We ran r2SCAN+rVV10 on Ag6TaNbS8 [P-4m2] and found that its E_form is -0.5 eV atom⁻¹. When SmCdB₅O₁₀ [#14] is calculated with r2SCAN meta-GGA, the atomic volume is 10 Å³/atom. When Y₄SiTeSe₂ [#10] is calculated with r2SCAN+rVV10, the modulus of elasticity in shear is 46.1 GPa, the tensile modulus is 115 GPa, the Poisson ratio (ν) is 0.24, the ρ is 5.45 g/cc, the bulk modulus B is 74.3 GPa and the A^U is 0.94. We ran r2SCAN meta-GGA on LaMg₄In₁₅ [#123] and found that its mean atoms-in-molecules (AIM) charge on La is 1.23 e, its mean atoms-in-molecules (AIM) charge on Mg is 1.45 e and its mean atoms-in-molecules (AIM) charge on In is -0.47 e. We ran r2SCAN meta-GGA on ordered Hf₀.₅Ti₀.₅N [#194] and found that its 5d-projected electron count per Hf site in the occupied bands is 2.3, its occupied Hf 5d band center relative to the Fermi level is -5.48 eV, its 3d-projected electron count per Ti site in the occupied bands is 2.6, its occupied Ti 3d band center relative to the Fermi level is -3.13 eV, its 2p-projected electron count per N site in the occupied bands is 4.1 and its occupied N 2p band center relative to the Fermi level is -5.56 eV. When Cs₂PtBr₄ [#123] is calculated with r2SCAN+rVV10 shifted to the HSE06 gap, the ordinary index n_o at 589 nm (E ⊥ c) is 1.88 and the index of refraction along c at a wavelength of 589 nm is 1.68. When MoFeP₂ [#194] is calculated with r2SCAN meta-GGA, the NN Fe–P separation is 2.32 Å and the NN Mo–P separation is 2.45 Å. When ScWFe [Imma] is calculated with r2SCAN meta-GGA, the unsigned on-site spin magnetic moment (Fe, w/ SOC) is 2.27 μB. We ran r2SCAN+rVV10 shifted to the HSE06 gap on C₂H₆ClN₃OS [#14] and found that its RI (long-wavelength limit) is 1.76, its electronic dielectric constant is 3.10, its refractive index at 589 nm is 1.79, its Δn (long-wavelength limit) is 0.137, its Δn(589 nm) is 0.148 and its ν_d is 31. We ran r2SCAN+U on KPuVO₅ [#15] and found that its magnitude of e²qQ/h at the V site is 1.29 MHz and its V NQR frequency ν_NQR (highest line) is 0.266 MHz. When Ta₃Mo₂Pd [#123] is calculated with r2SCAN meta-GGA, the R at λ = 450 nm is 56 %, the R at λ = 550 nm is 62 %, the R at λ = 633 nm is 62 % and the R at λ = 650 nm is 61 %. We ran r2SCAN meta-GGA on Cu₄CrS₄ [#121] and found that its calculated band gap E_g is 0.0 eV. We ran r2SCAN meta-GGA on Zr₂TiZn₅ [#139] and found that its interband part of Im ε(ω) at a photon energy of 3 eV is 14 and its interband part of Im ε(ω) at a photon energy of 5 eV is 8.8. When Ba3Pd2Sn4 [C2/m] is calculated with r2SCAN meta-GGA, the mean interband ε″ (800–2500 nm) is 18. When RbKTl2Br4 [P2/m] is calculated with r2SCAN+rVV10, the hole effective mass at 8 degrees from the direction perpendicular to the bc plane is 2.1 m₀, the effective hole mass parallel to b is 3.4 m₀ and the hole effective mass at 8° from the c axis is 4.0 m₀. When RbInHfF6 [P-31c] is calculated with r2SCAN meta-GGA, the average Bader volume of Rb is 26.7 Å³, the average Bader volume of In is 30.6 Å³, the average Bader volume of Hf is 9.8 Å³ and the average Bader volume of F is 16.2 Å³. We ran r2SCAN meta-GGA on hexagonal WO3 [P6/mmm] and found that its basal-plane hole effective mass is 3.2 m₀ and its effective mass of holes in the c direction is 1.2 m₀. When Sr7Bi3N2 [Cmmm] is calculated with r2SCAN+rVV10, the E_form is -1.0 eV atom⁻¹. We ran r2SCAN meta-GGA on Rb₂HgPdF₆ [#225] and found that its critical temperature for antiferromagnetic order is 60 K, its mean-field critical temperature is 140 K, its Curie–Weiss temperature is -357 K, its energy span of the magnon dispersion is 67 meV, its maximum magnon velocity v_max is 45 km/s and its lowest magnon propagation speed is 12 km/s. When SrNi2Ga3 [Cmcm] is calculated with r2SCAN meta-GGA, the 3d-projected electron count per Ni site in the occupied bands is 8.9, the occupied Ni 3d band center relative to the Fermi level is -2.02 eV, the 4s-projected electron count per Ga site in the occupied bands is 1.2, the occupied Ga 4s band center relative to the Fermi level is -6.86 eV, the 4p-projected electron count per Ga site in the occupied bands is 2.5 and the occupied Ga 4p band center relative to the Fermi level is -3.24 eV. When C₁₂H₆N₄O₂S₂ [#14] is calculated with r2SCAN+rVV10, the mean atoms-in-molecules (AIM) charge on C is 0.32 e, the mean atoms-in-molecules (AIM) charge on H is 0.11 e, the mean atoms-in-molecules (AIM) charge on O is -1.13 e, the mean atoms-in-molecules (AIM) charge on N is -0.74 e and the mean atoms-in-molecules (AIM) charge on S is 0.33 e. When Tl₂GeIBrCl₂ [#107] is calculated with r2SCAN+rVV10, the E(VB) − E(VB−1) is 2.09 eV. We ran r2SCAN meta-GGA on Ni₂As [#36] and found that its mean atoms-in-molecules (AIM) charge on Ni is 0.12 e and its mean atoms-in-molecules (AIM) charge on As is -0.24 e. We ran r2SCAN meta-GGA on Ba₃In₂WO₉ [#71] and found that its C44 is 77.4 GPa, its C55 is 77.6 GPa and its C66 is 74.6 GPa. We ran r2SCAN meta-GGA on Fe₃Si [#123] and found that its NN Fe–Si separation is 2.44 Å and its minimum Fe–Fe interatomic distance is 2.47 Å. When BaSi(AsO₄)₂ [#12] is calculated with r2SCAN + SOC, the r2SCAN band gap with spin-orbit coupling is 4.38 eV. When Tl₃BiSc₂S₆ [#12] is calculated with r2SCAN meta-GGA, the E_form is -1.2 eV atom⁻¹. We ran r2SCAN meta-GGA on Mn₃N₄ [#62] and found that its 3d-projected electron count per Mn site in the occupied bands is 5.1, its occupied Mn 3d band center relative to the Fermi level is -3.77 eV, its 2p-projected electron count per N site in the occupied bands is 4.1 and its occupied N 2p band center relative to the Fermi level is -4.34 eV. When RaFeO₃ [#160] is calculated with r2SCAN+U, the average Bader volume of Ra is 24.4 Å³, the average Bader volume of Fe is 7.1 Å³ and the average Bader volume of O is 12.6 Å³. We ran r2SCAN meta-GGA on Sc₂IrPd [#225] and found that its NN Sc–Ir separation is 2.81 Å and its NN Sc–Pd separation is 2.81 Å. We ran r2SCAN meta-GGA on Y₂Pd₄InSn₃ [#115] and found that its worst-axis ρ_0λ is 16.4 ×10⁻¹⁶ Ω m². We ran r2SCAN meta-GGA on Zr3CoGa5 [P-62m] and found that its spectral position of the reflectivity minimum is 400 nm and its reflectivity at the dip wavelength is 47 %.